Computed values

We ran DFT-r2SCAN on orthorhombic Ho8Cu8HgPb7 in Fmm2 and found that its density is 10.99 g/cm³, its energy above competing phases is 96 meV/atom and its states at Fermi level is 0.43 per eV per atom.
We ran DFT-r2SCAN on rhombohedral In7Ga(AsF6)8 in R-3 and found that its density is 4.12 g/cm³, its energy above competing phases is 301 meV/atom and its cohesive energy is 3.53 eV/atom.
We ran PET-MAD, by classical dynamics at 300 K on rhombohedral Zr4MoC5 in R-3m (temperature: 1600) and found that its linear thermal expansion at 300 K in dynamics under a universal potential is 7.7 10⁻⁶/K.
When a (1 0 3)-oriented tetragonal GdZrCu4Si4 surface in P4/mmm is calculated with DFT-r2SCAN, the surface energy is 1.35 J/m2.
When tetragonal AgIn3Sb2Te2 in P-4m2 is calculated with HSE06+D3, the theoretical band gap is 0.61 eV.
We ran r2SCANh on tetragonal Sr20Au7AlO32 in I-42m and found that its volume is 14.8 Å³/atom.
We ran DFT-r2SCAN on tetragonal RhAsO4 in I4_1md and found that its net moment is 0.00 μB/atom.
When orthorhombic BaCa2RuO5 in Immm is calculated with DFT-r2SCAN, the net moment is 0.00 μB/atom.
We ran r2SCAN+rVV10 on orthorhombic BaCe2O4 in Pnma and found that its bulk modulus is 93 GPa.
When orthorhombic KAlSb4 in Pnma is calculated with DFT-r2SCAN, the energy of the cheapest swap of two unlike atoms is 1.32 eV.
We ran DFT-r2SCAN on tetragonal Mg2PdCd2 in I4/mmm and found that its energy of formation is -0.24 eV/atom.
When tetragonal AgZnGaS3 in I-42d is calculated with evGW0 from r2SCAN, the least direct gap by evGW0 is 2.70 eV.
When eta-carbide-type Zr3Zn3O is calculated with r2SCAN+rVV10, the net moment is 0.05 μB/atom.
We ran RPBE on a (0001)-oriented rhombohedral Sn3Sb4 surface in R-3m and found that its work function is 4.11 eV.
When Sc4PdTe in Pnma is calculated with DFT-r2SCAN, the energy of formation is -0.78 eV/atom.
We ran r2SCAN+rVV10 on rhombohedral CdIn4Bi4S in R3m and found that its shear modulus is 16 GPa and its Young's modulus is 42 GPa.